Calculated properties

Compound  System  Theory  Remark  ΔG‡(TS2, H transfer) measured from the separated reactants at 25 °C [kJ mol⁻¹]
reaction of Sn(OH)3-OIn(OH)2(H2O) with H3PO4 in water breaking the Sn-O bond (cluster model of an In, Ga, Zn or Sn oxide such as IGZO or ITO)  3 additional explicit H₂O, etchant at 1 mol L⁻¹, path starting with binding of the new group at the metal center  LC-ωPBE-D3(BJ)/SMD//B3LYP-D4  this method missed its lab check; in ωB97M-V/SMD it lies below a neighboring minimum, so is no barrier from that side; includes the metal's uptake of water; the metal may hold too few waters; forms with a further bridge, which can be much lower, were left out  -105.2